rev-vdW-DF2 gives the reaction Rh(EtCp)(cod)* → Rh(cyclo[CCH2CH2CHCHCH2CH2CH])(EtCp)* + H* on Rh(211) precovered with 7.9 NH per nm² (1.78 nm² cell, cod: 1,5-cyclooctadiene) a length of the breaking C-H bond in the transition state of 1.60 Å, a magnitude of the imaginary frequency at the transition state in the rigid-slab approximation of 838 cm-1, a Bader charge on the adsorbate in the transition state (net) of -0.12 e and a zero-point vibrational energy correction to the forward reaction barrier of -0.17 eV.

rev-vdW-DF2 gives CH₃CHCHC(a) → CH₃CCHC(a) + H(a) on the Ir(100) facet a length of the breaking C-H bond in the transition state of 1.39 Å, a magnitude of the imaginary frequency at the transition state in the rigid-slab approximation of 467 cm-1, a Bader charge on the adsorbate in the transition state (net) of -0.35 e and a zero-point vibrational energy correction to the forward reaction barrier of -0.13 eV.